DFT results

ordered Cd0.5Zn0.5In2O4 (F-43m, no. 216) by DFT (PBEsol) => electron band mass 0.15 m0
ZnSnO2 (zinc tin oxide) (P4mm, no. 99) by PBE+D2 => electron band mass 0.33 m0
cubic K2SiF6 (Fm-3m) by r2SCAN+D3(BJ) => electron band mass 0.58 m0
ordered Ga0.25Al0.75N (Pm, no. 6), +2% equibiaxial strain in (010), other strain components zero by DFT (PBEsol) => electron band mass 0.26 m0
In2AlP3 (indium aluminum phosphide) (P3m1, no. 156), +1.6% [0001] uniaxial strain, lateral dimensions fixed by GLLB-SC => electron band mass 0.12 m0
wurtzite cuprous chloride by r2SCAN meta-GGA => electron band mass 0.27 m0 [experiment: CuCl (F-43m): electron mass = 0.41 m_e]
AgBS2 (I-42d, no. 122) by DFT (PBEsol) => electron band mass 0.37 m0
ordered Na0.5Li0.5S (P3m1, no. 156), ε_biax = -1.5% in the (0001) plane by PBE+D3(BJ) (remark: doubtful: the differences between the cells may be largely numerical noise or rounding) => electron band mass 0.49 m0
arsenic(III) telluride (C2/m, no. 12), +1.6% [100] uniaxial strain, lateral dimensions fixed by DFT-LDA (remark: doubtful: the gap is so narrow that the bands may be inverted) => electron band mass 0.16 m0 [experiment: unstrained As2Te3 (C2/m): electron mass = 0.36 m_e (300 K)]
Cs3LaBr6 (Fm-3m), on the lattice of Cs3YBr6 by DFT (PBEsol) => electron band mass 0.41 m0
ordered W0.5Mo0.5S0.5Te1.5 (P3m1, no. 156), +2% uniaxial strain parallel to [11-20] by rev-vdW-DF2 => electron band mass 0.57 m0
YIn2N3 (yttrium indium nitride) (P-3m1, no. 164) by r2SCAN meta-GGA => electron band mass 0.15 m0